Calculated properties

CCCHCHO* + O* → CCCHCO* + OH* on Rh(100); rev-vdW-DF2 (remark: this method missed its lab check); activation barrier with respect to the separately adsorbed reactants 1.45 eV
reaction MoCp(CO)2(NO)* + O* → Mo(cyclo[CCHCHCHCH])(CO)2(NO)* + OH* on Mo(110) precovered with 4.6 O per nm², 1.75 nm² cell; rev-vdW-DF2 (remark: this method missed its lab check on clean surfaces' barriers; the barrier may be too high, as the path starts above the reactants' lowest state); activation barrier with respect to the separately adsorbed reactants 2.94 eV
reaction Ru(dmbd)(CO)3* + O* → Ru(CH3C(CH)C(CH2)CH3)(CO)3* + OH* on Ru(10-15) precovered with 5.9 O per nm², 1.69 nm² cell, dmbd: 2,3-dimethylbutadiene; rev-vdW-DF2 (remark: this method missed its lab check on clean surfaces' barriers; the layer rearranges into a higher form than its reference, and a lower one may exist; the search may have missed a lower arrangement of the layer; only an estimate, as no saddle converged); activation barrier with respect to the separately adsorbed reactants 1.86 eV
CHCCCHO* + O* → CHCCCO* + OH* on Ir(100); RPBE//rev-vdW-DF2; activation barrier with respect to the separately adsorbed reactants 0.83 eV